DFT results

hydroxylated monoclinic HfO2(001) surface (7.6 bridging OH/nm²), surface Hf atom (bonded to 6 O; 1.2 Å below the surface's top heavy atom; one of 4 alike) | r2SCAN on r2SCAN+rVV10 geometries | Hf Bader charge (ground state): 2.61 e | Bader charge on Hf in the core-hole state, including the charge of the hole: 2.76 e